Formula  System  Theory  As Bader charge (ground state) [e]  Final-state Bader charge of As, including the core-hole charge [e]
clean GaAs(110) slab  surface As atom (bonded to 3 Ga, and to Al of the adsorbate; 0.2 Å below the adsorbate-free surface's top heavy atom) beside intact adsorbed AlMe2(OiPr), at a coverage of 0.74/nm²  r²SCAN on r²SCAN+rVV10 geometries  -0.94  -0.90